With r2SCAN meta-GGA, we obtain for Cu2SnTh2 (space group P4/mbm) a net magnetization of 0.00 μ_B/atom.
With r²SCAN+U, we obtain for CoO6Sr2W (space group C2/m) a net magnetization of 0.00 μ_B/atom.
Calculations on CdSSe4Zn4 (space group R3m) with r²SCAN+rVV10 yield a net magnetization of 0.00 μ_B/atom.
Calculations on Sr2OTe (space group P4/nmm) with HSEsol yield a net magnetization of 0.00 μ_B/atom.
Calculations on Na2C2O4 (space group P21/c) with r2SCAN meta-GGA yield a net magnetization of 0.00 μ_B/atom.
Calculations on D03 Fe3Ga (space group Fm-3m) with r2SCAN meta-GGA yield a net magnetization of 1.92 μ_B/atom.
With r²SCAN+U, we obtain for In2O7V2 (space group I41md) a net magnetization of 0.18 μ_B/atom.
Calculations on Ti4ZnBi2 (space group I4/mcm) with r²SCAN+rVV10 yield a net magnetization of 0.69 μ_B/atom.
Calculations on InSi3C3N (space group Pm) with r2SCAN meta-GGA yield a net magnetization of 0.00 μ_B/atom.
With r²SCAN+U, we obtain for YWO4 (space group Cmmm) a net magnetization of 0.00 μ_B/atom.
Calculations on Sb2Sc5Si2 (space group Cmce) with r²SCAN+rVV10 yield a net magnetization of 0.00 μ_B/atom.
With r²SCAN+rVV10, we obtain for GeNbTe6 (space group C2/m) a net magnetization of 0.00 μ_B/atom.